DFT results

When monoclinic HfO2 (P21/c) is calculated with GGA-PBE (remark: doubtful), the shortest O nearest-neighbour distance is 2.060 angstrom.

When TaSbO₅ (Pmmm, No. 47) is calculated with DFT-LDA, the hole effective mass (harmonic mean over directions) is 1.426 m_e.